Calculated properties

Q: What does DFT-PBEsol give for the titanium iron antimonide Ti2Fe3Sb (space group P-3m1)?
A: The maximum local moment m_max is 0.62 μ_B, the spontaneous magnetization is 0.15 T, the magnitude of the spin polarization at the Fermi level is 100 % and the energy gain of the FM state over the most stable alternative spin configuration is 7 meV per magnetic atom.